With vdW-DF3-opt1, we obtain for monoclinic Ba₆SSe₃Te₂ (No. 12) a calculated bandgap energy of 1.6 eV.

Calculations on monoclinic CsAlS₂ (No. 15) (-0.75% [010] uniaxial strain) with r²SCAN yield a calculated bandgap energy of 4.1 eV.

With rSCAN, we obtain for trigonal TiMoTaC₃ (No. 156) (-2% [0001] uniaxial strain) a calculated bandgap energy of 0.0 eV.

With HSEsol, we obtain for rhombohedral Sr₃Bi₂ (No. 167) a calculated bandgap energy of 1.0 eV.

Calculations on tetragonal Ga₅H₉ (No. 107) (pressurized to 1 GPa) with HSE06+D3 yield a calculated bandgap energy of 3.1 eV.

Calculations on monoclinic La₃Fe₂Ge₄ (No. 12) with PBEsol+DMFT yield a calculated bandgap energy of 0.0 eV.

With TPSS, we obtain for AlB2-type NbB₂ a calculated bandgap energy of 0.0 eV. In the lab, NbB2 (P6/mmm) shows a band gap of 0 eV (AlB2 type, a metal, no gap).

Calculations on orthorhombic Sr₂Cr₂O₅ (No. 47) (ferromagnetic (001) planes stacked antiferromagnetically) with LDA yield a calculated bandgap energy of 0.0 eV.

Calculations on rhombohedral Nb₃Mo₃PbGe (No. 146) with HISS yield a calculated bandgap energy of 0.0 eV.

With r²SCAN, we obtain for rhombohedral Sc₄PtAu₂Ga (No. 166) (keeping the Sc₄PtCu₂Ga lattice) a calculated bandgap energy of 0.0 eV.

With HSE06, we obtain for tetragonal CuCoSe₂ (No. 115) (remark: not the ground state) a calculated bandgap energy of 0.0 eV.

With RS-DDH, we obtain for tetragonal Cs₄RbAuO₂Te (No. 123) a calculated bandgap energy of 3.1 eV.

Calculations on trigonal Ni₃PdPt₄Bi₈ (No. 164) with GGA-PBEsol yield a calculated bandgap energy of 0.0 eV.

Calculations on monoclinic CaLa₂TiP₄ (No. 10) (keeping the CaY₂TiP₄ lattice) with HSE06 yield a calculated bandgap energy of 0.0 eV.

Calculations on Mg2TiO4 (Imma) with r2SCAN0 yield a calculated bandgap energy of 6.2 eV.

With HSE12s, we obtain for tetragonal Co₈Pt (No. 139) (remark: doubtful: it relaxed to a cell whose proportions differ from the given one's by over 8%) a calculated bandgap energy of 0.0 eV.